1. tetragonal As32Be16CoGe8Sn7 in P-4: r2SCAN B0 72 GPa
2. Ca2SnO4 in Pbam: py-sc-fermi, on r2SCAN's energies with HSE06's band edges Fermi level position above the valence band edge at 700 K 1.47 eV, log10 valence-band hole density (cm⁻³, T = 700 K) 10.7
3. cubic HgLa3N in Pm-3m, (211) face: r2SCAN work function Φ 2.5 eV
4. tetragonal BaFSbZn in P4/nmm: r2SCAN E_form -2.0 eV atom⁻¹
5. orthorhombic MgO2Zn in Pna2_1: HSE06 (remark: or more) min[E_CB2(k) − E_CB1(k)] for k near the CBM (HSE06) 3 eV
6. In4As3P in Pmm2: QSGW minimum vertical gap Eg,dir in qsGW 0.79 eV
7. monoclinic CuNi6Zr2 in C2/m: r2SCAN magnetic moment 0.0 μ_B/atom
8. Cs2PbTe3 in Pnma, (001) surface: r2SCAN+rVV10 surface energy γ 0.2 J/m²